Computed values

[r²SCAN] hexagonal Si (P6_3/mmc, hexagonal), hexagonal-diamond structure, in shear on (10-10) along [-12-10], other stresses relaxed: strain normal to the shear plane at 21% shear strain = 1.7 %, strain normal to the shear plane at 24.5% shear strain = 1.8 %, strain normal to the shear plane at 28% shear strain = 1.7 %, strain normal to the shear plane at 31.5% shear strain = 1.4 %
[r²SCAN+rVV10] β-Si3N4(0001) surface terminated with 6.0 NH2 and 6.0 NH per nm², loss peak (mostly the bend of NH bonded to two Si) in the infrared difference spectrum (after less before, reacting groups only, field normal to the surface, 20 cm-1 line width) of the step N-HfCl3* + N2H4 → N-HfCl2(NHNH2)* + HCl (earlier: HfCl4 binds at N-H and loses Cl as HCl), 1.5 nm² cell (remark: not checked against measurements; the product may have lower forms): IR intensity loss per cell (equivalent single line of the same peak height) = 5.9 km/mol